{"compound": "Mo₃O₁₂Y₂", "space_group": "C2/c", "method": "r2SCAN", "bulk modulus K [GPa]": 79}